The W_Mo-H_i pair in Mo in Im3̄m, no. 229 (1.84 Å pair in a 108-site cell, 2 host atoms common to both first shells, H–Mo coordination number 3) was studied in PBEsol on rescaled r2SCAN geometries (remark: not checked against measurements), where its binding energy of the complex (positive if association is favoured) equals -0.070 eV.

Within rev-vdW-DF2 on r2SCAN+rVV10 geometries, one Nb atom on free-standing graphene with a divacancy rebuilt as three pentagons and three heptagons (remark: the same calculation in r2SCAN+rVV10 missed its lab check) is found to have an Eb at the lowest-energy site, relative to the free atom (positive = bound) of 3.69 eV, an energy at the penetration transition state, referenced to the free atom of -0.48 eV, an energy at the most stable site relative to an adatom on the pristine sheet of -2.22 eV and an energy change from an adatom on the pristine sheet to the transition state for crossing the sheet of 0.99 eV.

Within HSE06+rVV10 on r2SCAN+rVV10 geometries, a single Pb adatom on freestanding 1H-MoS₂ monolayer with a vertical O_S + O_S substitutional pair (remark: the same calculation in r2SCAN+rVV10 missed its lab check) is found to have an Eb at the lowest-energy site, relative to the free atom (positive = bound) of 1.28 eV, an energy at the penetration transition state, referenced to the free atom of 4.56 eV, an energy at the most stable site relative to an adatom on the pristine sheet of -0.17 eV and an energy change from an adatom on the pristine sheet to the transition state for crossing the sheet of 5.67 eV.

one In atom on free-standing pristine graphene, at 4% biaxial tension was studied in RPBE on r2SCAN+rVV10 geometries (remark: the same calculation in r2SCAN+rVV10 missed its lab check), where its Eb at the lowest-energy site, relative to the free atom (positive = bound) equals 0.73 eV and its energy at the penetration transition state, referenced to the free atom equals 9.93 eV.

The Cu_Ru-N_i pair in RuAl intermetallic in Pm3̄m, no. 221 (CsCl prototype, 108 atoms in the defect-free supercell) was studied in RPBE on rescaled r2SCAN geometries (remark: not checked against measurements), where its Eb of the most stable configuration found (Eb > 0 for attraction) equals -0.062 eV.

Within RPBE on rescaled r2SCAN geometries, the Zr_Cu–Cl_Cu defect pair in Cu in Fm3̄m, no. 225 (supercell of 108 sites, pair distance 2.56 Å, ideal sites 2.53 Å apart, 2 shared host neighbours) (remark: the same calculation in r2SCAN missed its lab check on indium's pairs in Cu and Ag) is found to have a binding energy of the complex (positive if association is favoured) of 0.306 eV.

single Re atom on freestanding 1H-phase MoTe₂ monolayer with two Te vacancies on opposite faces at nearest sites was studied in HSE06+rVV10 on r2SCAN+rVV10 geometries (remark: the same calculation in r2SCAN+rVV10 missed its lab check), where its Eb at the lowest-energy site, relative to the free atom (positive = bound) equals 5.69 eV and its energy at the most stable site relative to an adatom on the pristine sheet equals -4.43 eV.

Within PBEsol on rescaled r2SCAN geometries, the Ge–O complex, with Ge substituting for Si and O sitting off-center in the Ni vacancy, in NiSi (nickel silicide) in Pnma, no. 62 (MnP-type, 96-site supercell, pair separation 2.95 Å, lattice-site separation 2.26 Å, no common host neighbors, O coordinated by 3 Si) (remark: not checked against measurements; may include binding to the vacancy beside O) is found to have a binding energy of the complex (positive if association is favoured) of 0.270 eV.

one H atom on free-standing graphene with a divacancy rebuilt as three pentagons and three heptagons was studied in rev-vdW-DF2 on r2SCAN+rVV10 geometries (remark: barely checked against measurements), where its Eb (most stable site, vs. free atom, positive when bound) equals 2.65 eV, its formation energy at the deepest site with ½ H₂ as reference equals -0.22 eV and its energy relative to an adatom on the pristine sheet, at its deepest site equals -1.70 eV.

Within RPBE on r2SCAN+rVV10 geometries, one Cd atom on free-standing monolayer InSe with one Se vacancy in the upper face (remark: the same calculation in r2SCAN+rVV10 missed its lab check; a lower state that displaces an atom of the sheet isn't counted) is found to have an Eb at the lowest-energy site, relative to the free atom (positive = bound) of -0.08 eV and an energy at the most stable site relative to an adatom on the pristine sheet of -0.10 eV.

Within rev-vdW-DF2 on r2SCAN+rVV10 geometries, one vanadium atom on an unsupported 1T-TiS₂ monolayer with two sulfur vacancies, one on each side, at the closest possible distance (remark: the same calculation in r2SCAN+rVV10 missed its lab check; the empty opening is metastable; a lower state that displaces an atom of the sheet isn't counted) is found to have an Eb at the lowest-energy site, relative to the free atom (positive = bound) of 4.83 eV and an energy at the most stable site relative to an adatom on the pristine sheet of 0.16 eV.

atomic fluorine (one atom) on free-standing pristine ML 1H-WSe₂ was studied in HSE06-D3(BJ) on r2SCAN+rVV10 geometries (remark: barely checked against measurements), where its Eb (most stable site, vs. free atom, positive when bound) equals 1.25 eV and its formation energy at the deepest site with ½ F₂ as reference equals -0.50 eV.